monoclinic HfO₂, Cu interstitial neighboring Sc replacing Hf, in its lowest form at each charge
functional: HSE06
remark: the supercell may bias an open shell's anisotropy; not checked against measurements
(+2/+1) charge transition level above the VBM at -1.5% hydrostatic volume change: 0.879 eV
(+2/+1) charge transition level above the VBM at +1.5% hydrostatic volume change: 0.902 eV
(+2/+1) charge transition level above the VBM at -2% biaxial strain in the (001) plane: 0.915 eV
(+2/+1) charge transition level above the VBM at +2% biaxial strain in the (001) plane: 0.914 eV
CTL (+2/+1) referenced to the valence band edge at -1% strain, uniaxial loading along [100]: 0.886 eV
CTL (+2/+1) referenced to the valence band edge at +1% strain, uniaxial loading along [100]: 0.882 eV

4H-SiC [P6₃mc], C self-interstitial neighboring vanadium replacing Si, in its lowest form at each charge
functional: HSE06
remark: not checked against measurements
(0/-1) charge transition level above the VBM at -1.5% hydrostatic volume change: 2.018 eV
(0/-1) charge transition level above the VBM at +1.5% hydrostatic volume change: 2.014 eV
(0/-1) charge transition level above the VBM at +2% biaxial strain in the (001) plane: 2.493 eV
ε(0/-1) − E_VBM for the lowest-energy orientation under [100] uniaxial stress at -1% strain: 1.940 eV
ε(0/-1) − E_VBM for the lowest-energy orientation under [100] uniaxial stress at +1% strain: 2.153 eV